{"compound": "MgZnSi2As4", "space_group": "I-4", "method": "r2SCAN", "mean electron mass [m_e]": 0.38}
{"compound": "SrMg2As2", "space_group": "#139", "method": "MN15-L", "mean electron mass [m_e]": 0.29}
{"compound": "BaSrZnAs2", "space_group": "#36", "method": "r2SCAN", "mean electron mass [m_e]": 0.16}
{"compound": "In2AlGaSe4", "space_group": "#1", "method": "HSE06", "mean electron mass [m_e]": 0.31}
{"compound": "CdHgZn3S5", "space_group": "#44", "method": "r2SCAN", "mean electron mass [m_e]": 0.16}
{"compound": "Na4Ca4As3P", "space_group": "P-43m", "method": "PBEsol", "mean electron mass [m_e]": 0.23}
{"compound": "KMgBiBr6", "space_group": "#149", "method": "HLE17", "mean electron mass [m_e]": 1.66}
{"compound": "CaIn2Te4", "space_group": "#87", "method": "WC", "mean electron mass [m_e]": 0.31}
{"compound": "Na2PbGeTe3Se", "space_group": "Cm", "method": "PBEsol", "mean electron mass [m_e]": 0.34}
{"compound": "KNa4Br5", "space_group": "#166", "method": "r2SCAN", "mean electron mass [m_e]": 0.34}
{"compound": "Zr2PtS4Se2", "space_group": "P3m1", "method": "optB88-vdW", "mean electron mass [m_e]": 0.66}
{"compound": "Ba2ZrS2Te2", "space_group": "I4/mmm", "method": "r2SCAN", "remark": "doubtful: the gap is so narrow that the bands may be inverted", "mean electron mass [m_e]": 0.30}
{"compound": "LiLa2AgO2Se2", "space_group": "#115", "method": "PBEsol", "mean electron mass [m_e]": 0.29}
{"compound": "Ba2Sb2S5", "space_group": "P21/c", "method": "TASK", "remark": "doubtful", "mean electron mass [m_e]": 0.73}
{"compound": "NaLiS2", "space_group": "#187", "method": "TPSS", "mean electron mass [m_e]": 0.27}
{"compound": "PbLaZnNbO6", "space_group": "R3", "method": "HSE06", "remark": "doubtful", "mean electron mass [m_e]": 1.18}